According to detailed balance with unit sticking on rev-vdW-DF2, Al(C2H5)2I adsorbed on Al/Sc-terminated Al3Sc(111) (remark: this method missed its lab check on binding energies; an adsorbate has partly split; some starts fell apart, so it may be short-lived) has a log10 of the desorption rate constant in s⁻¹ (300 °C) of 0.5.

According to detailed balance with unit sticking on optB88-vdW//rev-vdW-DF2, Al(Me-amd)(CH3)2 on the Al-terminated NiAl(100) slab (Me-amd: N,N'-dimethylacetamidinate) (remark: the same calculation in rev-vdW-DF2 missed its lab check on binding energies; some starts fell apart, so it may be short-lived) has a log10 of the desorption rate constant in s⁻¹ (200 °C) of -11.3, a log10 of the desorption rate constant in s⁻¹ (300 °C) of -5.5 and a log10 of the desorption rate constant in s⁻¹ (400 °C) of -1.5.

According to detailed balance with unit sticking on optB88-vdW//rev-vdW-DF2, adsorbed CF4 on Rh(100) (remark: the same calculation in rev-vdW-DF2 missed its lab check on binding energies) has a log10 of the desorption rate constant in s⁻¹ (200 °C) of 12.7, a log10 of the desorption rate constant in s⁻¹ (300 °C) of 12.9 and a log10 of the desorption rate constant in s⁻¹ (400 °C) of 13.0.

According to detailed balance with unit sticking on RPBE//rev-vdW-DF2, Ru(CH2CHCHCH2)(PhEt) adsorbed on Ru(0001) (PhEt: ethylbenzene) (remark: the same calculation in rev-vdW-DF2 missed its lab check on binding energies; a bond is so stretched that an adsorbate may be little more than its pieces) has a log10 of the desorption rate constant in s⁻¹ (200 °C) of 9.5, a log10 of the desorption rate constant in s⁻¹ (300 °C) of 10.9 and a log10 of the desorption rate constant in s⁻¹ (400 °C) of 11.9.

According to detailed balance with unit sticking on optB88-vdW//rev-vdW-DF2, the SiBr3I/HfSi(210) adsorption system (Si-terminated surface, crystal axes chosen so that b < c < a) (remark: the same calculation in rev-vdW-DF2 missed its lab check on binding energies; an adsorbate has partly split; a pose with a barely broken bond is lower; some starts fell apart, so it may be short-lived) has a log10 of the desorption rate constant in s⁻¹ (200 °C) of -11.8, a log10 of the desorption rate constant in s⁻¹ (300 °C) of -7.0 and a log10 of the desorption rate constant in s⁻¹ (400 °C) of -3.7.

According to detailed balance with unit sticking on RPBE//rev-vdW-DF2, adsorbed Mo(C6H6)2 on Mo(321) (remark: the same calculation in rev-vdW-DF2 missed its lab check on binding energies; an adsorbate's ring lies on the surface, and has nearly left its metal) has a log10 of the desorption rate constant in s⁻¹ (200 °C) of -12.0, a log10 of the desorption rate constant in s⁻¹ (300 °C) of -7.0 and a log10 of the desorption rate constant in s⁻¹ (400 °C) of -3.5.

At the detailed balance with unit sticking on r2SCAN+rVV10//rev-vdW-DF2 level, Al(N(CH3)2)Cl2 adsorbed on Al/Cu-terminated η2-CuAl(001) (axes b < c < a) (remark: the same calculation in rev-vdW-DF2 missed its lab check on binding energies) shows a log10 of the desorption rate constant in s⁻¹ (200 °C) of -11.5, a log10 of the desorption rate constant in s⁻¹ (300 °C) of -6.3 and a log10 of the desorption rate constant in s⁻¹ (400 °C) of -2.7.

At the detailed balance with unit sticking on rev-vdW-DF2 level, cyclo[C(CH3)(SiCl3)CHCHCHCH] adsorbed on Si-terminated ZrSi2(021) (axes c < a < b) (remark: this method missed its lab check on binding energies) shows a log10 of the desorption rate constant in s⁻¹ (200 °C) of 7.1, a log10 of the desorption rate constant in s⁻¹ (300 °C) of 9.2 and a log10 of the desorption rate constant in s⁻¹ (400 °C) of 10.5.

At the detailed balance with unit sticking on optB88-vdW//rev-vdW-DF2 level, ZrI4 adsorbed on Al-terminated D023-ZrAl3(110) (remark: the same calculation in rev-vdW-DF2 missed its lab check on binding energies) shows a log10 of the desorption rate constant in s⁻¹ (200 °C) of -10.3, a log10 of the desorption rate constant in s⁻¹ (300 °C) of -5.4 and a log10 of the desorption rate constant in s⁻¹ (400 °C) of -2.1.

According to detailed balance with unit sticking on optB88-vdW//rev-vdW-DF2, Ru(Me-amd)2(CO)2 adsorbed on Al-terminated RuAl(100) (Me-amd: N,N'-dimethylacetamidinate) (remark: the same calculation in rev-vdW-DF2 missed its lab check on binding energies) has a log10 of the desorption rate constant in s⁻¹ (300 °C) of 0.8.

At the detailed balance with unit sticking on rev-vdW-DF2 level, HfBr4/HfN(100) with mixed Hf/N termination (remark: this method missed its lab check on binding energies) shows a log10 of the desorption rate constant in s⁻¹ (200 °C) of -28.8, a log10 of the desorption rate constant in s⁻¹ (300 °C) of -20.6 and a log10 of the desorption rate constant in s⁻¹ (400 °C) of -14.9.

According to detailed balance with unit sticking on optB88-vdW//rev-vdW-DF2, Al(CH3CH(CH2)CH3)Cl2 adsorbed on Al-terminated Ni2Al3(10-11) (remark: the same calculation in rev-vdW-DF2 missed its lab check on binding energies) has a log10 of the desorption rate constant in s⁻¹ (200 °C) of -9.2, a log10 of the desorption rate constant in s⁻¹ (300 °C) of -4.5 and a log10 of the desorption rate constant in s⁻¹ (400 °C) of -1.2.